With GGA-PBEsol, we obtain for a Ti-for-Rh substitution in B2 RhAl (1 of 16 replaced) an energy of substitution of 2.33 eV.
Calculations on a Ga-for-Zn substitution in Ba-Pt-Cu-Zn compound Ba₂PtCuZn₆ (No. 166) (1 of 18 replaced) with HSE yield an energy of substitution of -0.32 eV.
With rVV10, we obtain for a Sb-for-Ge substitution (site 2 of 2) in Ge₂Bi₂Te₅ (No. 160) (1 of 8 replaced) an energy of substitution of 0.43 eV.
Calculations on a Nb-for-W substitution in strontium tungsten gallium oxide (SrWGaO₅) (No. 15) (1 of 4 replaced) with HSE (remark: doubtful: it includes the strain energy of another functional's geometry) yield an energy of substitution of -3.13 eV.
With r²SCAN, we obtain for a Pb-for-In substitution in Zr-In compound Zr₅In (No. 189) (1 of 6 replaced) an energy of substitution of 0.27 eV.
Calculations on Se substituting for As in In4NP2As (Pm) (1 in 4) with HSE (remark: doubtful: it includes the strain energy of another functional's geometry) yield an energy of substitution of -0.86 eV.
Calculations on a Pd-for-Co substitution in La-Co-In compound LaCoIn₅ (No. 123) (1 of 4 replaced) with SevenNet-0 (machine-learned potential) yield an energy of substitution of -1.36 eV.
Calculations on a Ta-for-Zr substitution in Zr-Ag-In compound ZrAgIn₂ (No. 123) (1 of 8 replaced) with SOGGA (remark: doubtful: it includes the strain energy of another functional's geometry) yield an energy of substitution of 1.83 eV.
With r²SCAN, we obtain for Sb substituting for S in In2S3 (R-3c) (1 in 24) an energy of substitution of 2.81 eV.
With GGA-PBEsol, we obtain for P substituting for N in Ti4C3N (Pm-3m) (1 in 4) (remark: doubtful) an energy of substitution of 3.50 eV.
With r2SCAN+D3(BJ), we obtain for Mo substituting for Zr (8-fold site) in Zr5Si3N (P63/mcm) (1 in 20) an energy of substitution of 0.28 eV.
With MS2, we obtain for a La-for-Ba substitution in potassium barium bismuth hydride (K₂BaBiH) (No. 10) (1 of 6 replaced) (remark: doubtful: it includes the strain energy of another functional's geometry) an energy of substitution of 0.93 eV.
Calculations on a Pd-for-Pt substitution (4-fold site) in Sr-Pt-Ag-Sn compound Sr₂Pt₃AgSn₄ (No. 115) (1 of 12 replaced) with GGA-PBEsol yield an energy of substitution of 0.04 eV.
With DFT-LDA, we obtain for Ta substituting for Nb in C14 NbCo2 (P63/mmc) (1 in 12) (remark: doubtful: it includes the strain energy of another functional's geometry) an energy of substitution of -0.25 eV.
With BLYP, we obtain for a Tl-for-Al substitution (next to 5 Al) in Ba-Rh-Al compound BaRhAl₆ (No. 123) (1 of 24 replaced) (remark: doubtful: it includes the strain energy of another functional's geometry) an energy of substitution of 0.68 eV.
With r²SCAN, we obtain for a Ge-for-C substitution in AcCN₂F (No. 11) (1 of 6 replaced) an energy of substitution of 3.42 eV.
With r²SCAN, we obtain for a Si-for-Ti substitution (12-fold site) in titanium selenide (Ti₅Se₄) (No. 87) (1 of 15 replaced) an energy of substitution of 1.27 eV.
Calculations on a Sb-for-Sn substitution (site 1 of 4) in tin germanide (SnGe) (No. 160) (1 of 16 replaced) with DFT-LDA (remark: doubtful: it includes the strain energy of another functional's geometry) yield an energy of substitution of 0.57 eV.
With GGA-PBEsol, we obtain for a P-for-As substitution (5-fold site) in calcium nickel arsenide (Ca₂Ni₃As₄) (No. 99) (1 of 16 replaced) an energy of substitution of -0.54 eV.
With BLYP, we obtain for a Ga-for-Zn substitution (next to 2 S and 2 Se) in Cd₂Zn₃S₂Se₃ (No. 44) (1 of 9 replaced) (remark: doubtful: it includes the strain energy of another functional's geometry) an energy of substitution of 1.16 eV.
Calculations on a Mg-for-Mn substitution (next to 4 Co and 4 Mn) in Mn-Co-Al compound Mn₂CoAl (No. 216) (1 of 16 replaced) with PET-OMat-S+D3(BJ) (machine-learned potential) yield an energy of substitution of 1.22 eV.
With r²SCAN, we obtain for a Fe-for-Ge substitution in stannite Cu₂ZnGeS₄ (1 of 4 replaced) an energy of substitution of 0.01 eV.
Calculations on a Cd-for-In substitution in barium copper indium sulfide (BaCu₃InS₄) (No. 40) (1 of 4 replaced) with OFR2 (remark: doubtful: it includes the strain energy of another functional's geometry) yield an energy of substitution of 0.39 eV.
With N12, we obtain for a C-for-N substitution (next to 2 Al, 1 Ga and 3 Sc) in scandium gallium aluminum nitride (Sc₂Ga₃AlN₆) (No. 12) (1 of 18 replaced) (remark: doubtful: it includes the strain energy of another functional's geometry) an energy of substitution of 3.65 eV.